First-principles data

We ran r²SCAN on HSE06 geometries on the N(O)–Cl(O) complex in monoclinic ZrO2 (charge -1, spin 1/2, on the O site with 4 Zr at a mean 2.21 Å and the O site with 3 Zr at a mean 2.09 Å, about C1 symmetry, nucleus: Zr with 7 O at 2.06 to 2.30 Å, 5.56 Å from the atom with the most spin) (remark: hardly checked against measurements for such a metal; the orbital term is left out, and may be large; the isotropic part lacks core polarization; in a test radical the isotropic part was over 25% off the all-electron value) and found that its Zr-91 spin-dipolar hyperfine constant A_dip (A∥ = A_iso + 2A_dip) is 0.35 MHz.